Simulation summary

hydroxylated monoclinic HfO2(-111), with 2.3 terminal OH and 2.3 bridging OH per nm², surface Hf atom (bonded to 6 O, and to F of the adsorbate; 1.6 Å below the adsorbate-free surface's top heavy atom) beside intact adsorbed SiF2, coverage 0.76 per nm² by r2SCAN on r2SCAN+rVV10 geometries -> Bader effective charge of hafnium in the ground state 2.68 e, QTAIM charge of Hf in the presence of the core hole, including the hole's charge 2.81 e